As measured, unstrained Si3N4 (c (cubic), Fd-3m) has a band gap of 4.8 eV. When willemite-II trisilicon tetranitride (+2% equibiaxial strain in (001)) is calculated with HSE06@PBE, the calculated minimum vertical band gap is 5.530 eV.
When CaCuFe4O8 (space group R3m) is calculated with PET-OMat-S (machine-learned potential), the volume per atom is 12 Å^3/atom.
When FeCo2Ni (space group P4/mmm) is calculated with PBE, the N(E) within ~0.2 eV of EF is 0.910 states/eV per atom, the average vF is 3.306 10⁵ m/s, the spin polarization near EF is -64.32 % and the largest atomic spin magnetic moment is 2.696 Bohr magnetons.
When rock-salt TiC (space group Fm-3m) (at 9 GPa) is calculated with PBEsol (remark: without LO-TO splitting), the highest Γ-point phonon frequency is 573 cm^-1.
When SnSiO4 (space group Cmmm) is calculated with WC, the direction-averaged hole mass mh (harmonic mean) is 1.364 m_e.
When cubic CsCdCl3 (space group Pm-3m) (+1% biaxial strain in the (001) plane) is calculated with PBEsol, the total (electronic + ionic) dielectric constant is 13.
When Sr2ZrRuO6 (space group P4/mmm) (-1% uniaxial strain along [001]) is calculated with PBEsol, the unit-cell edge length a is 5.702 Å, the c-axis lattice parameter is 3.957 Å, the ρ is 5.984 g/cc, the average distance from each atom to its closest neighbor is 2.145 Å, the distance from ruthenium to the closest atom in its first coordination shell is 1.972 Å and the distance from Ru to its farthest first-shell neighbor is 1.978 Å.
We ran PBE0@PBE on ordered Ga0.625Al0.375S (space group P3m1, No. 156) (lattice parameters set to Ga5Al3Se8 values) and found that its calculated minimum vertical band gap is 2.549 eV.
We ran rev-vdW-DF2 on WO2Cl2 (space group Pmc21) (-1% uniaxial strain along [100]) and found that its volume per atom is 24 Å^3/atom.
We ran PBEsol on a free-standing 2D crystal of TiGePTe2 and found that its N(E) within ~0.2 eV of EF is 0.455 states/eV per atom.
When Cu2CaSnSe4 (space group I-42m) is calculated with PBEsol, the conduction-band effective mass is 0.08 m_e.
When rutile rhodium(IV) oxide is calculated with PET-OMat-S (machine-learned potential), the volume per atom is 11 Å^3/atom.
When ordered Ba0.5Sr0.5Hf0.5Ti0.5O3 (space group Pmmm, No. 47) is calculated with HSE06 (remark: doubtful: it includes the strain energy of another functional's geometry), the E − E(P42/mmc ordering) is -1.939 meV per atom.
We ran r2SCAN on fluorite-type dibismuth tetroxide and found that its N(E) within ~0.4 eV of EF is 0.561 states/eV per atom.
When HfWC2 (space group P4/mmm, No. 123) is calculated with PBEsol (remark: without LO-TO splitting), the highest Γ-point phonon frequency is 697 cm^-1.
When IrP4 (space group Immm, No. 71) is calculated with LDA, the volume per atom is 15 Å^3/atom.